Calculated properties

Crystal  Space group  Case  Functional  Remark  Result  experiment
Ti4AlSiC2  P-6m2  -  r²SCAN+rVV10  -  density of states within about 0.4 eV of the Fermi level 0.372 states/eV per atom  -
NbPtGe  Pnma  -  hybrid DFT (HSE06)  -  density of states within about 0.4 eV of the Fermi level 0.435 states/eV per atom  -
Cu3AsS4  P-43m  -  optB88-vdW  doubtful: the average over energy may be far from the value at the Fermi level itself, and can even change the other way  density of states within about 0.4 eV of the Fermi level 0.390 states/eV per atom  -
YPt3P  Pm  neutral yttrium self-interstitial, 30-atom supercell  hybrid DFT (HSE06)  -  density of states within about 0.4 eV of the Fermi level 0.309 states/eV per atom  -
A15 V3Co  -  gold substituting for cobalt, sublattice concentration 1/8  DFT (r2SCAN)  -  density of states within about 0.4 eV of the Fermi level 1.075 states/eV per atom  -
HfNi6Sn  P4/mmm  neutral tin vacancy defect, 32-atom supercell  DFT-PBEsol  -  density of states within about 0.4 eV of the Fermi level 0.948 states/eV per atom  -
VZn2Ga  P4/mmm  -  BEEF-vdW  -  density of states within about 0.4 eV of the Fermi level 0.431 states/eV per atom; shear modulus (Hill average) 73.18 GPa; Young's modulus (Hill average) 180.6 GPa; elastic constant C11 199.8 GPa; elastic constant C12 77.01 GPa; elastic constant C13 66.92 GPa  -
FeCo2PdN  P2/m  -  DFT-PBEsol  -  density of states within about 0.4 eV of the Fermi level 0.971 states/eV per atom; spin polarisation near the Fermi level -53.53 %; largest spin moment on one atom 2.498 μB  -
rock-salt NpSb  -  -  DFT (LDA)  -  density of states within about 0.4 eV of the Fermi level 3.737 states/eV per atom; spin polarisation near the Fermi level 94.28 %; largest spin moment on one atom 3.578 μB  ordered moment 2.5 μB (NaCl type, for Np)
InAlPSb  P3m1  bismuth substituting for antimony, Bi doping level: 25%  MS-B86bl  -  density of states within about 0.4 eV of the Fermi level 0.106 states/eV per atom  -
Cu3AsSe4  I-42m  molybdenum substituting for arsenic, sublattice concentration 1/4  HISS  -  density of states within about 0.4 eV of the Fermi level 0.086 states/eV per atom  -
Mo3VSe4Te4  P3m1  S substituting for Te (site 4 of 4), 25% S  rVV10  doubtful: the moment doesn't fit the electron count, so bands are partly filled on this k-mesh  density of states within about 0.4 eV of the Fermi level 0.247 states/eV per atom; spin polarisation near the Fermi level -14.55 %; net spin moment of the cell 0.865 μB; largest spin moment on one atom 0.824 μB  -